1. PdPtSi [P-62m]: r²SCAN G-modulus 55.2 GPa, E-modulus 152 GPa, Poisson's ratio 0.38, volumetric mass density 12.7 g/cm^3, incompressibility K 208 GPa, universal anisotropic index 1.2
2. palladium selenite (PdSeO3) [C2/m]: r2SCAN+rVV10 G-modulus 18.6 GPa, E-modulus 47.7 GPa, Poisson's ratio 0.29, volumetric mass density 5.34 g/cm^3, incompressibility K 31.6 GPa, universal anisotropic index 4.6